First-principles data

formula  space group  system  theory  remark  energy of substitution [eV]
orthorhombic GeSi3O8  Cmmm, no. 65  point defect N_O (site 3 of 3), 1 in 32  SevenNet-0 (machine-learned potential)  -  4.80
InSbTe3  -  Bi substituting for Te (next to 3 In and 3 Sb) in a sheet, 1 in 12  PET-OMAD-S (machine-learned potential)  -  0.92
C15 HfZn2  -  point defect Ti_Hf, 1 in 8  MACE-MPA-0 (machine-learned potential)  -  0.05
rhombohedral CdHgSSe  R3m, no. 160  point defect Zn_Cd, 1 in 7  PET-OMat-S+D3(BJ) (machine-learned potential)  -  -0.29
CuGaSSe  I212121  Hg substituting for Ga, 1 in 8  DFT-PBE  -  1.48
orthorhombic PbSn4SeTe4  Fmm2, no. 42  point defect Sb_Te (site 2 of 4), 1 in 12  revPBE  doubtful: it includes the strain energy of another functional's geometry  1.15
trigonal HfSnSSe3  P3m1, no. 156  point defect Te_S, 1 in 4  r2SCAN+rVV10  doubtful: it includes the strain energy of another functional's geometry  0.78
tetragonal SnSi2Ge3  I-4m2, no. 119  point defect In_Sn, 1 in 5  DFT-PBEsol  doubtful: it includes the strain energy of another functional's geometry  0.46
hexagonal TaNbC2  P-6m2, no. 187  vanadium dopant on a Nb site, 1 in 8  r2SCAN+SOC  doubtful: it includes the strain energy of another functional's geometry  0.33
stannite-type Cu2ZnGeTe4  -  point defect Mn_Cu, 1 in 8  DFT-r2SCAN  -  -0.27
Ti2SiGe  P2/m  Zn substituting for Ge, under +1.5% of biaxial strain in the (001) plane (on the ordered crystal's own axes), 1 in 6  DFT-PBEsol  -  0.37
tetragonal CoNiSi4  P4/mmm, no. 123  point defect Au_Ni, 1 in 4  PET-OMat-S (machine-learned potential)  -  2.06
rhombohedral InGa2AlO6  R3, no. 146  point defect Ti_In, 1 in 4  DFT-PBE  doubtful: it includes the strain energy of another functional's geometry  -2.64
trigonal TaNbWP3  P3m1, no. 156  point defect Pb_Ta, 1 in 4  optB86b-vdW  doubtful: it includes the strain energy of another functional's geometry  5.71
tetragonal SrAuSi3  I4mm, no. 107  point defect Pd_Au, 1 in 5  DFT-r2SCAN  doubtful: it includes the strain energy of another functional's geometry  -0.85
GeSi4C5  P3m1  Al substituting for Si (site 2 of 4), 1 in 16  optB88-vdW  doubtful: it includes the strain energy of another functional's geometry  1.12